formula & space group & case & theory & mean nearest-neighbour distance [angstrom] & shortest Co–X distance (X in the first shell) [angstrom] & distance from cobalt to the furthest atom in its first coordination sphere [angstrom] \\
\hline
α-Co & P6$_3$/mmc & +3.6% biaxial strain in the (0001) plane, other dimensions held & PBEsol & 2.465 & 2.465 & 2.543 \\